Calculated properties

With DFT (PBEsol), we obtain for the band of the symmetric C-H stretch of CH3 bonded to Si (3 modes per cell) at the reacting site before the step Cl* + SiMe3* → SiMe3Cl (earlier: SiMe3Cl dissociates at its bond to Cl) on adsorbate-free Ir(111) (supercell cross-section 1.0 nm²) a mean length of the stretching bonds of 1.107 Å.

With DFT (PBEsol), we obtain for the band of the antisymmetric Si-C stretch of CH3 bonded to Si (mixed with the rock of CH3 bonded to Si; 2 modes per cell) at the reacting site after the step O-H* + SiMe3(NMe2) → O-SiMe3* + HNMe2 on GaAs(110) passivated with one OH group on every outermost Ga and one H atom on every outermost As (supercell cross-section 1.4 nm²) (remark: the product may have lower forms) a mean length of the stretching bonds of 1.873 Å.

With r2SCAN+rVV10, we obtain for the band of the Si-O stretch of OH bonded to Si (mixed with the bend of OH bonded to Si; motion of the slab's own bonds; 8 modes per cell) at the reacting site before the step O-H* + MoCl5 → O-MoCl4* + HCl on Q³ α-cristobalite SiO<sub>2</sub>(101) surface (4.9 SiOH nm⁻²) (supercell cross-section 1.6 nm²) a mean length of the stretching bonds of 1.630 Å, a Cartesian force constant between the bond's two atoms (along the bond) of 26.4 eV/Å² and a share of the named motion in the band of 52 %.

With r2SCAN+rVV10, we obtain for the band of the symmetric B-Cl stretch of Cl bonded to B (mixed with the Si-B stretch of B bonded to two Cl and Si; motion of the slab's own bonds; the lower in wavenumber of 2 such; one mode per cell) at the reacting site after the step Si-H* + BCl3 → Si-BCl2* + HCl on H-terminated Si(100)-(2×1) (one H per dimer atom) (supercell cross-section 1.2 nm²) (remark: the product may have lower forms) a mean length of the stretching bonds of 1.750 Å and a Cartesian force constant between the bond's two atoms (along the bond) of 17.1 eV/Å².

With rev-vdW-DF2, we obtain for the band of the antisymmetric C-H stretch of CH3 bonded to N (the 3rd highest in wavenumber of 3 such; one mode per cell) at the reacting site after the step N-H* + Hf(NMe2)4 → N-Hf(NMe2)3* + HNMe2 on β-Si3N4(10-10) with 4.5 NH2 and 4.5 NH per nm² (1.3 nm² cell) (remark: the product may have lower forms) a mean length of the stretching bonds of 1.117 Å.

With rev-vdW-DF2, we obtain for the band of the Ga-O stretch of OH bonded to Ga (mixed with the antisymmetric Ga-N stretch of NH bonded to three Ga; 6 modes per cell) on GaN(10-10), with one OH on each top Ga and one H on each top N (1.0 nm² cell) a mean length of the stretching bonds of 1.843 Å.

With r2SCAN+rVV10, we obtain for the band of the C-H stretch of CH3 bonded to N (the lower in wavenumber of 2 such; one mode per cell) at the reacting site after the step SiMe2(NMe2)2 → SiMe2(NMe2)* + NMe2* on clean monoclinic HfO<sub>2</sub>(-111) surface (supercell cross-section 1.3 nm²) (remark: the product may have lower forms) a mean length of the stretching bonds of 1.093 Å and a Cartesian force constant between the bond's two atoms (along the bond) of 29.8 eV/Å².

Calculations on the band of the O-H stretch of hydrogen-bonded OH bonded to two Zn (one mode per cell) at the reacting site after the step O-H* + O-WF5* → (O)2WF4* + HF (earlier: WF6 binds at O-H and loses F as HF) on OH-terminated amorphous InGaZnO<sub>4</sub> (6.9 OH nm⁻²) (supercell cross-section 1.2 nm²) with DFT (PBEsol) (remark: one small patch, and a learned potential made the glass; the product may have lower forms) yield a mean length of the stretching bonds of 0.988 Å.

With rev-vdW-DF2, we obtain for the band of the antisymmetric N-C stretch of CH3 bonded to N (the lower in wavenumber of 2 such; one mode per cell) at the reacting site after the step SiMe2(NMe2)2 → SiMe2(NMe2)* + NMe2* on adsorbate-free α-Al<sub>2</sub>O<sub>3</sub>(0001) (supercell cross-section 1.4 nm²) (remark: other bonds also changed, which the equation doesn't show; the product may have lower forms) a mean length of the stretching bonds of 1.496 Å.

With DFT (PBEsol), we obtain for the band of the symmetric Mo-N stretch of N bonded to two C and two Mo (mixed with the motion of the slab's own bonds; one mode per cell) at the reacting site after the step SiMe3(NMe2) → SiMe3* + NMe2* on bare Mo(110) (1.1 nm² cell) (remark: the product may have lower forms) a mean length of the stretching bonds of 2.196 Å.

With rev-vdW-DF2, we obtain for the band of the antisymmetric Rh-N stretch of NH bonded to N and two Rh (one mode per cell) at the reacting site after the step N2H4 → NHNH2* + H* (N2H4 dissociates at a bond to H) on adsorbate-free Rh(111) (supercell cross-section 1.0 nm²) (remark: the product may have lower forms) a mean length of the stretching bonds of 2.071 Å.

With r2SCAN+rVV10, we obtain for the band of the antisymmetric C-H stretch of CH3 bonded to N (the higher in wavenumber of 2 such; 3 modes per cell) at the reacting site after the step C-H* + Hf(NMe2)4 → C-Hf(NMe2)3* + HNMe2 on H-terminated diamond(111) (one H per surface C atom) (supercell cross-section 0.9 nm²) (remark: the product may have lower forms) a mean length of the stretching bonds of 1.095 Å and a Cartesian force constant between the bond's two atoms (along the bond) of 28.9 eV/Å².

With rev-vdW-DF2, we obtain for the band of the W-O stretch of O bonded to Hf and W (one mode per cell) at the reacting site after the step HfCl4 → HfCl3* + Cl* on clean monoclinic WO<sub>3</sub>(001) surface (supercell cross-section 1.1 nm²) (remark: the product may have lower forms) a mean length of the stretching bonds of 1.819 Å.

Calculations on the band of the Mo-O stretch of O bonded to Mo (one mode per cell) at the reacting site after the step MoO2Cl2 → MoO2Cl* + Cl* on bare Ge(100), with buckled dimers (p(2×2)) (1.3 nm² cell) with rev-vdW-DF2 (remark: the product may have lower forms) yield a mean length of the stretching bonds of 1.697 Å.

Calculations on the band of the Mo-Cl stretch of Cl bonded to Mo and W (one mode per cell) at the reacting site after the step MoCl4* → MoCl3* + Cl* (earlier: MoCl5 dissociates at its bond to Cl) on adsorbate-free W(110) (supercell cross-section 1.1 nm²) with DFT (PBEsol) (remark: the product may have lower forms) yield a mean length of the stretching bonds of 2.368 Å.

With DFT (PBEsol), we obtain for the band of the Hf-Cl stretch of Cl bonded to Hf (mixed with the Hf-O stretch of O bonded to Hf and three Zr; one mode per cell) at the reacting site after the step O-H* + O-HfCl3* → (O)2HfCl2* + HCl (earlier: HfCl4 binds at O-H and loses Cl as HCl) on ZrO<sub>2</sub>(-111) (monoclinic, hydroxylated, 4.5 bridging OH/nm²) (supercell cross-section 1.3 nm²) (remark: the product may have lower forms) a mean length of the stretching bonds of 2.356 Å.

Calculations on the band of the O-H stretch of hydrogen-bonded OH bonded to three In (one mode per cell) at the reacting site after the step O-H* + HfCl4 → O-HfCl3* + HCl on hydroxyl-terminated bixbyite In<sub>2</sub>O<sub>3</sub>(111) with 3.4 bridging OH groups per square nanometer (supercell cross-section 1.8 nm²) with r2SCAN+rVV10 (remark: the product may have lower forms) yield a mean length of the stretching bonds of 0.975 Å, a Cartesian force constant between the bond's two atoms (along the bond) of 43.8 eV/Å² and a hydrogen-bond length from H to Cl of 2.26 Å.